DFT results

Within DD-PBE0, N on O's site in amorphous In-Ga oxide (In:Ga = 3:1) (at an O site originally bonded to Ga at 1.81 Å, Ga at 1.99 Å, In at 2.10 Å, Fermi level at the conduction band minimum, against ½N2 and ½O2) (remark: a learned potential made the glass; not checked against measurements, and a related check on crystals missed; a single hole may be bound too weakly; one site in one model) is found to have a formation energy (charge 0) of 4.71 eV.
Within RPBE//rev-vdW-DF2, BH$_{2}$* on Ru(10-11) (remark: the same calculation in rev-vdW-DF2 missed its lab check) is found to have a formation energy (against BH3(g) and H2(g)) of -2.20 eV.